Within r²SCAN, Pd3Ga [P4/mbm, No. 127] is found to have an imaginary part of the dielectric constant due to interband transitions at 0.5 eV of 34, an imaginary part of the dielectric constant due to interband transitions at 0.75 eV of 37, an imaginary part of the dielectric constant due to interband transitions at 1 eV of 42, an imaginary part of the dielectric constant due to interband transitions at 1.25 eV of 39, an imaginary part of the dielectric constant due to interband transitions at 1.5 eV of 31 and an imaginary part of the dielectric constant due to interband transitions at 2 eV of 19.
TiVSi2As2 [P4mm, No. 99] was studied in r²SCAN, where its imaginary part of the dielectric constant due to interband transitions at 3 eV equals 25 and its imaginary part of the dielectric constant due to interband transitions at 5 eV equals 17.
Ca3ZnGe3 [C2/m, No. 12] was studied in r²SCAN, where its imaginary part of the dielectric constant due to interband transitions at 0.5 eV equals 17, its imaginary part of the dielectric constant due to interband transitions at 0.75 eV equals 14, its imaginary part of the dielectric constant due to interband transitions at 1 eV equals 12, its imaginary part of the dielectric constant due to interband transitions at 1.25 eV equals 12, its imaginary part of the dielectric constant due to interband transitions at 1.5 eV equals 11 and its imaginary part of the dielectric constant due to interband transitions at 2 eV equals 18.
Ca5Au4Ga [P4/mmm, No. 123] was studied in r²SCAN, where its imaginary part of the dielectric constant due to interband transitions at 3 eV equals 6.0 and its imaginary part of the dielectric constant due to interband transitions at 5 eV equals 5.1.
Within r2SCAN+rVV10, Zn3InSb3 [R-3, No. 148] is found to have an imaginary part of the dielectric constant due to interband transitions at 3 eV of 21 and an imaginary part of the dielectric constant due to interband transitions at 5 eV of 7.1.
ThRhSn [P-62m, No. 189] was studied in r²SCAN, where its imaginary part of the dielectric constant due to interband transitions at 3 eV equals 18 and its imaginary part of the dielectric constant due to interband transitions at 5 eV equals 13.
Within r2SCAN+rVV10, Ag2PS5 [Cm] is found to have an imaginary part of the dielectric constant due to interband transitions at 3 eV of 1.7 and an imaginary part of the dielectric constant due to interband transitions at 5 eV of 6.2.
Within r²SCAN, Mg6Zn6In [Immm, No. 71] is found to have an imaginary part of the dielectric constant due to interband transitions at 0.5 eV of 166, an imaginary part of the dielectric constant due to interband transitions at 0.75 eV of 103, an imaginary part of the dielectric constant due to interband transitions at 1 eV of 68, an imaginary part of the dielectric constant due to interband transitions at 1.25 eV of 47, an imaginary part of the dielectric constant due to interband transitions at 1.5 eV of 32 and an imaginary part of the dielectric constant due to interband transitions at 2 eV of 15.
Within r²SCAN, Sc4IrZn [F-43m, No. 216] is found to have an imaginary part of the dielectric constant due to interband transitions at 0.5 eV of 60, an imaginary part of the dielectric constant due to interband transitions at 0.75 eV of 40, an imaginary part of the dielectric constant due to interband transitions at 1 eV of 40, an imaginary part of the dielectric constant due to interband transitions at 1.25 eV of 28, an imaginary part of the dielectric constant due to interband transitions at 1.5 eV of 21 and an imaginary part of the dielectric constant due to interband transitions at 2 eV of 28.
Within r²SCAN, Y2RuGe [P2_1/m, No. 11] is found to have an imaginary part of the dielectric constant due to interband transitions at 0.5 eV of 53, an imaginary part of the dielectric constant due to interband transitions at 0.75 eV of 44, an imaginary part of the dielectric constant due to interband transitions at 1 eV of 38, an imaginary part of the dielectric constant due to interband transitions at 1.25 eV of 35, an imaginary part of the dielectric constant due to interband transitions at 1.5 eV of 29 and an imaginary part of the dielectric constant due to interband transitions at 2 eV of 18.
Within r²SCAN, Mn6AlSi [P4/mmm] is found to have an imaginary part of the dielectric constant due to interband transitions at 3 eV of 15 and an imaginary part of the dielectric constant due to interband transitions at 5 eV of 8.6.
Within r²SCAN, Ca2Ni4GeSb3 [P-4m2, No. 115] is found to have an imaginary part of the dielectric constant due to interband transitions at 3 eV of 8.0 and an imaginary part of the dielectric constant due to interband transitions at 5 eV of 7.3.
Within r²SCAN, Ti3PtAl2C [Fd-3m, No. 227] is found to have an imaginary part of the dielectric constant due to interband transitions at 3 eV of 13 and an imaginary part of the dielectric constant due to interband transitions at 5 eV of 10.
Within r²SCAN, SrIrSb [Pnma, No. 62] is found to have an imaginary part of the dielectric constant due to interband transitions at 0.5 eV of 51, an imaginary part of the dielectric constant due to interband transitions at 0.75 eV of 43, an imaginary part of the dielectric constant due to interband transitions at 1 eV of 28, an imaginary part of the dielectric constant due to interband transitions at 1.25 eV of 19, an imaginary part of the dielectric constant due to interband transitions at 1.5 eV of 15 and an imaginary part of the dielectric constant due to interband transitions at 2 eV of 8.5.
Within r²SCAN, NbNi4Zn5 [P4/mmm, No. 123] is found to have an imaginary part of the dielectric constant due to interband transitions at 3 eV of 11 and an imaginary part of the dielectric constant due to interband transitions at 5 eV of 8.5.
Ti2Mo3Si4 [P2_1/c, No. 14] was studied in r²SCAN, where its imaginary part of the dielectric constant due to interband transitions at 0.5 eV equals 98, its imaginary part of the dielectric constant due to interband transitions at 0.75 eV equals 64, its imaginary part of the dielectric constant due to interband transitions at 1 eV equals 40, its imaginary part of the dielectric constant due to interband transitions at 1.25 eV equals 32, its imaginary part of the dielectric constant due to interband transitions at 1.5 eV equals 23 and its imaginary part of the dielectric constant due to interband transitions at 2 eV equals 16.
Within r²SCAN, Ba2Pt6GaB [R-3m, No. 166] is found to have an imaginary part of the dielectric constant due to interband transitions at 3 eV of 12 and an imaginary part of the dielectric constant due to interband transitions at 5 eV of 5.8.
Sr3Ir2Ga4 [C2/m] was studied in r²SCAN, where its imaginary part of the dielectric constant due to interband transitions at 0.5 eV equals 55, its imaginary part of the dielectric constant due to interband transitions at 0.75 eV equals 33, its imaginary part of the dielectric constant due to interband transitions at 1 eV equals 28, its imaginary part of the dielectric constant due to interband transitions at 1.25 eV equals 23, its imaginary part of the dielectric constant due to interband transitions at 1.5 eV equals 19 and its imaginary part of the dielectric constant due to interband transitions at 2 eV equals 18.
Within r²SCAN, Sr2PdSn6 [Amm2, No. 38] is found to have an imaginary part of the dielectric constant due to interband transitions at 3 eV of 12 and an imaginary part of the dielectric constant due to interband transitions at 5 eV of 7.1.
Within r²SCAN, MgAg2Ga6 [P6/mmm] is found to have an imaginary part of the dielectric constant due to interband transitions at 0.5 eV of 103, an imaginary part of the dielectric constant due to interband transitions at 0.75 eV of 54, an imaginary part of the dielectric constant due to interband transitions at 1 eV of 51, an imaginary part of the dielectric constant due to interband transitions at 1.25 eV of 59, an imaginary part of the dielectric constant due to interband transitions at 1.5 eV of 37 and an imaginary part of the dielectric constant due to interband transitions at 2 eV of 15.
Within r²SCAN, Mg8Rh2Ag [Cmmm] is found to have an imaginary part of the dielectric constant due to interband transitions at 0.5 eV of 87, an imaginary part of the dielectric constant due to interband transitions at 0.75 eV of 56, an imaginary part of the dielectric constant due to interband transitions at 1 eV of 31, an imaginary part of the dielectric constant due to interband transitions at 1.25 eV of 20, an imaginary part of the dielectric constant due to interband transitions at 1.5 eV of 16 and an imaginary part of the dielectric constant due to interband transitions at 2 eV of 15.
Fe7Co [Pmmm, No. 47] was studied in r²SCAN, where its imaginary part of the dielectric constant due to interband transitions at 3 eV equals 16 and its imaginary part of the dielectric constant due to interband transitions at 5 eV equals 5.8.
La2RhN3 [Immm] was studied in r²SCAN, where its imaginary part of the dielectric constant due to interband transitions at 3 eV equals 7.0 and its imaginary part of the dielectric constant due to interband transitions at 5 eV equals 10.
Within r²SCAN, ZrTi4Zn [P4/mmm, No. 123] is found to have an imaginary part of the dielectric constant due to interband transitions at 3 eV of 15 and an imaginary part of the dielectric constant due to interband transitions at 5 eV of 6.7.
La2MgPd4Al3 [P-4m2, No. 115] was studied in r²SCAN, where its imaginary part of the dielectric constant due to interband transitions at 3 eV equals 5.4 and its imaginary part of the dielectric constant due to interband transitions at 5 eV equals 5.5.
Within r²SCAN, CaHfZrIr2 [I-4m2, No. 119] is found to have an imaginary part of the dielectric constant due to interband transitions at 3 eV of 9.9 and an imaginary part of the dielectric constant due to interband transitions at 5 eV of 11.
IrPdAl2 [Fm-3m] was studied in r²SCAN, where its imaginary part of the dielectric constant due to interband transitions at 3 eV equals 7.5 and its imaginary part of the dielectric constant due to interband transitions at 5 eV equals 5.2.
Within r²SCAN, Hf2Ir5GaB2 [P4/mbm, No. 127] is found to have an imaginary part of the dielectric constant due to interband transitions at 3 eV of 18 and an imaginary part of the dielectric constant due to interband transitions at 5 eV of 10.
La4GeSb2Se [P2/m, No. 10] was studied in r2SCAN+rVV10, where its imaginary part of the dielectric constant due to interband transitions at 0.5 eV equals 25, its imaginary part of the dielectric constant due to interband transitions at 0.75 eV equals 16, its imaginary part of the dielectric constant due to interband transitions at 1 eV equals 12, its imaginary part of the dielectric constant due to interband transitions at 1.25 eV equals 11, its imaginary part of the dielectric constant due to interband transitions at 1.5 eV equals 11 and its imaginary part of the dielectric constant due to interband transitions at 2 eV equals 8.1.
Within r²SCAN, SrCaAu2P2 [P-3m1, No. 164] is found to have an imaginary part of the dielectric constant due to interband transitions at 3 eV of 13 and an imaginary part of the dielectric constant due to interband transitions at 5 eV of 7.0.
Y3HgCd3Ga2 [P-62m, No. 189] was studied in r²SCAN, where its imaginary part of the dielectric constant due to interband transitions at 3 eV equals 12 and its imaginary part of the dielectric constant due to interband transitions at 5 eV equals 7.3.
LaGa2Sn [P4/mmm, No. 123] was studied in r²SCAN, where its imaginary part of the dielectric constant due to interband transitions at 3 eV equals 10 and its imaginary part of the dielectric constant due to interband transitions at 5 eV equals 7.0.